Calculated properties

δ-tungsten mononitride (space group P-6m2), (11-20) slab, slab thickness = 10.0 Å by DFT-PBEsol → electronic DOS in a window of about ±0.2 eV centered on the Fermi energy 0.485 states/eV per atom
LaSbOSe<sub>2</sub> (space group P4/nmm) by DFT-PBE → mean atomic volume 24.7 Å^3/atom